Calculated properties

According to TM, AlInGe2O7 in Imma, #74 has a V/N of 9.9 Å³/atom.